crystal  case  functional  remark  log₁₀ of the upper-bound high-pressure-limit rate coefficient in s⁻¹ at 200 °C  log₁₀ of the upper-bound high-pressure-limit rate coefficient in s⁻¹ at 300 °C  log₁₀ of the upper-bound high-pressure-limit rate coefficient in s⁻¹ at 400 °C
gas-phase reaction [MgH2]2 → 2 MgH2  -  a collision-limit estimate on CCSD(T)//PBE0-D3(BJ)  not checked against measurements  1.1  3.6  5.4
the gas-phase reaction Ge(SH)4 → Ge(SH)3 + SH  -  a collision-limit estimate on ωB97M-V//PBE0-D3(BJ)  not checked against measurements  -14.8  -9.1  -5.1
the gas-phase reaction GaH3(SMe2) → GaH3 + Me2S  -  a collision-limit estimate on ωB97M(2)//PBE0-D3(BJ)  not checked against measurements  8.5  9.9  10.9
gas-phase reaction MoCl5(SMe) → MoCl5 + SMe  -  a collision-limit estimate on r2SCAN-D4//PBE0-D3(BJ)  not checked against measurements; the program warned about an electronic state  6.7  8.7  10.1
gas-phase reaction Mg(iPr)Cl → MgCl + iPr  -  a collision-limit estimate on ωB97M(2)//PBE0-D3(BJ)  not checked against measurements  -4.7  -0.7  2.1
the gas-phase reaction Fe(iPr-fmd)2 → Fe(iPr-fmd) + iPr-fmd  iPr-fmd: N,N'-diisopropylformamidinato  a collision-limit estimate on r2SCAN-D4//PBE0-D3(BJ)  not checked against measurements; a ground state's spin is unsure  -25.1  -17.1  -11.5
gas-phase reaction Hf(SiMe3)Cl3 → HfCl3 + SiMe3  -  a collision-limit estimate on CCSD(T)//PBE0-D3(BJ)  not checked against measurements  -9.4  -4.4  -0.9
the gas-phase reaction Ti(GeH3)(NMe2)3 → Ti(NMe2)3 + GeH3  -  a collision-limit estimate on CCSD(T)//PBE0-D3(BJ)  not checked against measurements  -10.4  -5.4  -1.9
gas-phase reaction SiH3(SH) → SiH3 + SH  -  a collision-limit estimate on CCSD(T)//PBE0-D3(BJ)  not checked against measurements  -22.6  -15.7  -10.8
gas-phase reaction WOF4(NH3) → WOF4 + NH3  -  a collision-limit estimate on PBE0-D3(BJ)  not checked against measurements  6.4  8.3  9.6
gas-phase reaction CrO2I2 → CrO2I + I  -  a collision-limit estimate on ωB97M-V//PBE0-D3(BJ)  not checked against measurements; unsure, as CCSD(T) disagrees  2.0  4.6  6.5
gas-phase reaction InF2(OH) → InF2 + OH  -  a collision-limit estimate on CCSD(T)//PBE0-D3(BJ)  not checked against measurements  -19.8  -13.3  -8.8